First-principles data

formula, case, functional, remark, potential energy (relative to the slab at rest and the projectile far away) [eV]
fluorinated monoclinic HfO2(-111) with 18.3 × 10¹⁴ F atoms/cm², "one impact of a neutral 50 eV Ar atom, incident at 75° from the normal, on a line that passes 0.66 Å from F 1.8 Å above the top and 1.29 Å from F 1.0 Å above the top, slab at 0 K, at the moment of the greatest force on the projectile", RPBE on r²SCAN geometries, "not checked against measurements; one trajectory, not a mean", 11.23
bare (111) face of Cu, "one impact of a neutral 50 eV Ar atom, snapshot at maximum force on the projectile, 55° off normal, 0 K slab, initial line of flight 1.26 and 0.38 Å from two outermost-layer Cu atoms", r²SCAN+rVV10 on r²SCAN geometries, "not checked against measurements; one trajectory, not a mean", 12.82
H-terminated Si(100)-(2×1) (one H per dimer atom), "one impact of a neutral 25 eV Xe atom, incident at 0° to the surface normal, trajectory 1.92 Å and 0.14 Å from two Si atoms at depths of 1.2 Å and 2.5 Å below the top respectively, 0 K slab, snapshot at peak projectile force", PBEsol on r²SCAN geometries, "not checked against measurements; one trajectory, not a mean", 7.17
bare a-Al2O3 surface, "one impact of a neutral 15 eV Ar atom, impinging along the normal 0.1 Å from the top atom (O), path 0.10 Å from O at the top and 1.49 Å from Al sunk 0.5 Å below the top, 0 K substrate, snapshot at maximum force on the projectile", DFT (r2SCAN), "not checked against measurements; one trajectory, not a mean; a learned potential made the glass", 5.46